{"compound": "cadmium telluride CdTe", "system": "Sb atom occupying a Cd lattice site (Sb_Cd), charge +1, atom: Te with 3 Cd at 2.89 Å and 1 Sb at 2.97 Å, 3.0 Å from the defect", "method": "HSE06 ΔSCF on r²SCAN geometries", "remark": "such values missed their lab check, which had only other elements", "Te 3d binding energy shift with respect to the pristine bulk [eV]": 0.32}